HSE06 gives an O vacancy with added N near the interface of amorphous Al2O3 on amorphous In3GaZn2O8 (5.2 Å into the amorphous Al2O3 from interface 1) (remark: one site in one model; a nearby site is lower; a lower state of another sort isn't counted; a lower structure may be missing; not checked against measurements) a reaction energy of passivation with N2 as the atomic reservoir, EF at midgap of amorphous In3GaZn2O8 (negative if exothermic) of 3.00 eV and a DFT reaction energy of NH3 passivation with 3/2 H2 by-product, EF at mid-gap in amorphous In3GaZn2O8 (negative values exothermic) of 4.11 eV.

r2SCAN+rVV10 gives an N atom (bonded to O of the surface) of reacted NF3 (split into NO (with O from the slab, with no bond to the surface) and 3 × F (on Zr)) on hydroxylated (-111) surface of monoclinic ZrO2 with 4.5 bridging OH groups per nm² (surface coverage 0.75 nm⁻²) (remark: other products may be lower) an adsorbate–substrate bond distance d(N–O) of 1.10 Å and a vertical distance above the highest heavy atom of the adsorbate-free surface of 1.4 Å.

HSE06 gives Cu on C's site in C (Fd-3m) (charge 0, spin 3/2, about Td symmetry, nucleus: C with 3 C at 1.50 Å and 1 Cu at 1.79 Å, 1.79 Å from the atom with the most spin, mean of 4 alike) a principal ¹³C hyperfine coupling constant of smallest magnitude of 8.15 MHz, a principal ¹³C hyperfine coupling constant of intermediate magnitude of 8.15 MHz, a largest-magnitude principal value of the ¹³C hyperfine tensor of 55.0 MHz and a core-polarization correction to the ¹³C Fermi-contact hyperfine coupling of -18.6 MHz.

rev-vdW-DF2 with HSE06 band edges predicts that an Au atom occupying a Zn lattice site in wurtzite zinc oxide (P63mc) (each chemical potential set to the energy per atom of the pure element) (remark: not checked against measurements) has a defect formation energy at mid-gap of 4.88 eV and a ground-state defect charge for EF − EV = Eg/2 of 0.00 e.

r2SCAN predicts that vacancy-assisted Ag migration in tantalum disilicide (TaSi2) (P6222) (replacing tantalum, with a tantalum-site vacancy as its partner) has a Bader charge of Ag in the lowest-energy configuration of -0.14 e, a magnetic moment of Ag in the lowest-energy state of 0.0 Bohr magnetons, a defect-induced volume change upon relaxation, lowest-energy state of -1.0 Å3, a nearest silver-silicon separation in the lowest-energy state of 2.60 Å and a nearest silver-tantalum separation in the lowest-energy state of 3.23 Å.

rev-vdW-DF2 on r2SCAN+rVV10 geometries gives the reaction B-N + H2 → B-H + H-N of one molecule with one B-N bond in amorphous sp²-bonded BN (mean over 3 typical bonds) (remark: barely checked against measurements; the glass is a bond-switching model; probably about 0.2 eV too low, to judge by coupled cluster on molecules; at some sites the attacked bond doesn't fully break) a relative TS energy ΔETS (w.r.t. the gas-phase reactant and guest-free glass) of 1.92 eV and an activation barrier ΔE‡ referenced to the molecule's most stable precursor state at the bond of 1.58 eV.

PW6B95-D3(BJ)//ωB97X-D3(BJ) gives the product complex of the gas-phase reaction HfCp2Cl2 + Si(OH)2(OSiH3)2 → Hf(OSi(OH)(OSiH3)2)CpCl2 + CpH (singlet; second reactant: a molecular model of a geminal silanol; surface modeled: silica) (remark: not checked against measurements) a H(298 K) − ΣH(free reactants, 298 K) of -51.3 kJ mol⁻¹.

r2SCAN predicts that an O atom (bonded to 1 In and 2 Ga; 2.58 Å from the defect) at an O vacancy holding two H (charge 0; as two H on metals; the missing O was bonded to 2 In, 1 Ga and 1 Zn; nearest metals In at 2.0 Å, Ga at 2.3 Å, In at 2.5 Å, Zn at 2.5 Å and Zn at 3.4 Å) in low-density a-InGaZnO4 (ρ = 4.75 g/cm³) (remark: such values missed their lab check; a learned potential made the glass) has a ¹⁷O quadrupole coupling C_Q (eQV_zz/h) of -5.77 MHz and an electric field gradient asymmetry parameter of 0.65.

HSE06 predicts that a Fe atom occupying a Si lattice site in 4H-silicon carbide (ground-state configuration in each charge state) (remark: the spin is unsure; not checked against measurements) has a (+1/0) charge transition level above the VBM at -1.5% hydrostatic volume change of 0.563 eV, a (+1/0) charge transition level above the VBM at +1.5% hydrostatic volume change of 0.514 eV, a defect level E(+1/0) − Ev, (001) biaxial strain of -2% of 0.598 eV, a defect level E(+1/0) − Ev, (001) biaxial strain of +2% of 0.332 eV, an ε(+1/0) − E_VBM for the lowest-energy orientation under [100] uniaxial stress at -1% strain of 0.446 eV and an ε(+1/0) − E_VBM for the lowest-energy orientation under [100] uniaxial stress at +1% strain of 0.432 eV.

HSE06 predicts that an oxygen divacancy in cubic yttrium oxide (Ia-3) (ground-state configuration in each charge state) (remark: not checked against measurements) has a hydrostatic strain-induced shift in formation energy for charge state q = 0 at ΔV/V = -1.5% of 25 meV, a hydrostatic strain-induced shift in formation energy for charge state q = 0 at ΔV/V = +1.5% of -35 meV, a formation energy relative to the unstrained crystal at -2% biaxial strain in the (001) plane, most stable orientation, defect charge 0 of -16 meV, a formation energy relative to the unstrained crystal at +2% biaxial strain in the (001) plane, most stable orientation, defect charge 0 of -112 meV, a ΔE_form (-1% strain, uniaxial stress ∥ [110], q = 0, most stable orientation) of 2 meV and a ΔE_form (+1% strain, uniaxial stress ∥ [110], q = 0, most stable orientation) of -18 meV.

harmonic transition-state theory on r2SCAN+rVV10//rev-vdW-DF2 gives breakdown of CNH already adsorbed on Al-terminated Al3Ta(110) into NH* and adsorbed C (remark: the same calculation in rev-vdW-DF2 missed its lab check on barriers) a log10 kf(200 °C) in s⁻¹ of 4.3, a log10 kf(300 °C) in s⁻¹ of 5.8, a log10 kf(400 °C) in s⁻¹ of 6.8 and a log10 of the reverse rate constant in s⁻¹ at 300 °C, per site at unit coverages of -0.5.

PBEsol on rescaled r2SCAN geometries gives a free-standing (10-10) slab, 3.08 nm thick, of molybdenum phosphide (MoP) (P-6m2) (P-terminated upper face, dissimilar lower face, 22 atomic layers, I ∥ [0001] at 300 K) (remark: not checked against measurements) a ballistic electrical conductance per unit width with a rigid -0.2 eV shift of the Fermi level of 25.6 G₀/nm, a ballistic electrical conductance per unit width with a rigid -0.1 eV shift of the Fermi level of 23.7 G₀/nm, a ballistic electrical conductance per unit width with a rigid +0.1 eV shift of the Fermi level of 22.8 G₀/nm and a ballistic electrical conductance per unit width with a rigid +0.2 eV shift of the Fermi level of 22.1 G₀/nm.

r2SCAN+rVV10 gives hexagonal wurtzite GaN with compensating cation and N vacancies at sublattice site fractions of 4.17% and 4.17% respectively (unstrained single-domain Ga46N46 supercell) (remark: not checked against measurements) a stress-form piezoelectric constant (e33) of 0.57 C/m², a stress-form piezoelectric constant (e31) of -0.69 C/m², a stress-form piezoelectric constant (e15) of -0.30 C/m² and a clamped-film piezoelectric coefficient e31,f of -0.83 C/m².

a collision-limit estimate on r2SCAN-D4//PBE0-D3(BJ) gives the gas-phase reaction [NbCl5]2 → 2 NbCl5 (remark: not checked against measurements; at the collision or kT/h limit) a log10 of an upper bound on the high-pressure rate constant in s⁻¹ at 200 °C of 13.0 and a log10 of an upper bound on the high-pressure rate constant in s⁻¹ at 300 °C of 13.1.

r2SCAN predicts that O interstitial in amorphous In-Ga-Zn-O (In:Ga:Zn = 2:1:1) (at the position where it settles into a peroxide moiety at charge 0, one O threefold coordinated by In at 2.25, 2.27 and 2.28 Å, the other twofold at 2.15 and 2.59 Å) (remark: a learned potential made the glass; not checked against measurements, and a related check on crystals missed; the RPA puts such levels lower in energy; one site in one model) has a (2-/0) CTL below the CBM of 1.06 eV.

r2SCAN with HSE06 band edges gives a La atom occupying a Cd lattice site in zinc-blende cadmium sulfide (F-43m) (best-case growth conditions for incorporation, μ_La = -3.84 eV and μ_Cd = 0 eV with the elemental standard states as zero) (remark: not checked against measurements) a formation energy (charge +1, Fermi level at VBM) of -0.58 eV and a defect formation energy at mid-gap of 0.47 eV.

ωB97M-V/C-PCM//B3LYP-D4 gives the reaction of the F⁻ anion with the silicon nitride model compound Si(OH)2F-NHSiH3 to break the Si–N bond under aqueous conditions (3 additional explicit water molecules, 1 M etchant, associative mechanism) (remark: this method missed its lab check; the change with temperature is unreliable; ωB97M-V's Si-N barriers are far below those from measured etch rates) a log₁₀(k_TST/s⁻¹) per bond (80 °C, [etchant] = 1 M) of 3.2.

PBEsol on HSE06 geometries predicts that a Si atom occupying an Al lattice site paired with a vacancy on the Al sublattice in α-alumina (R-3c) (charge 0, spin 1, about C1 symmetry, nucleus: Al with 6 O at 1.84 to 1.99 Å, 1.87 Å from the atom with the most spin, mean of 2 alike) has a ²⁷Al quadrupolar coupling constant of -1.64 MHz and a local spin population from Voronoi analysis of -0.003 electrons.

rev-vdW-DF2 predicts that atomic I adsorbed on Mo/N-terminated β-Mo2N(001) (remark: this method missed its lab check) has an adsorbate binding energy (negative = attractive) of -3.82 eV and an energy of formation from HI(g) and H2(g) of -2.70 eV.

r2SCAN on r2SCAN+rVV10 geometries predicts that a surface Ru atom (bonded to 9 Ru, and to S of the adsorbate; 0.9 Å below the adsorbate-free surface's top heavy atom) beside reacted SF4 (split into F3S (on Ru) and F (on Ru)) on Ru(0001), with a quarter layer of O in hcp hollows (2×2) (coverage 0.99 per nm²) (remark: other products may be lower) has a ground-state QTAIM charge of Ru of 0.01 e and a Bader charge on Ru in the core-hole state, including the charge of the hole of -0.29 e.

r2SCAN-D4/SMD//B3LYP-D4 gives the aqueous cleavage of the Ge-O bond of GeF3-OGe(OH)3 (a cluster model of GeO2) by HF (3 further explicit waters, etchant at 1 mol/L, associative path) (remark: this method missed its lab check; no saddle was found, so a constrained structure stands in for it; in ωB97M-V/SMD it lies below a neighboring minimum, so is no barrier from that side) a ΔG‡(TS1) vs. separated reactants (Ge–F formation + H transfer, 25 °C) of 10.4 kJ mol⁻¹.

r2SCAN predicts that a Si dangling bond (backed by three O) with added Cl near the interface of SiO2 on Si0.75Ge0.25(110) strained to Si (d_int = 4.3 Å (in a-SiO2, from interface #2)) (remark: one site in one model; the site was built around H, so may be tight; a lower structure may be missing; not checked against measurements) has a passivation reaction energy relative to Cl2 molecules, with the Fermi level at Si0.75Ge0.25 midgap (negative if exothermic) of -3.51 eV and a passivation reaction energy (negative if exothermic) from HCl, releasing 1/2 H2 (Fermi level at mid-gap of Si0.75Ge0.25) of -2.54 eV.

LAK on r2SCAN geometries gives an O atom (bonded to 4 In at 2.15 to 2.26 Å) in amorphous phase of In-Ga-Zn-O with 10:1:1 cation stoichiometry (pristine, quenched model 4) (remark: such values missed their lab check; a learned potential made the glass) a ¹⁷O quadrupole coupling C_Q (eQV_zz/h) of 2.03 MHz.

r2SCAN+rVV10 gives wurtzite Al0.67Sc0.33N with substitutional Be on 6.25% of cations, charge-compensated by N vacancies on 2.08% of the N sublattice (zero stress, one Al29Sc16Be3N47 special quasirandom structure (SQS)) a static relative permittivity εr normal to c at constant strain of 10.08 and a c-axis static dielectric constant, strain-clamped of 13.21.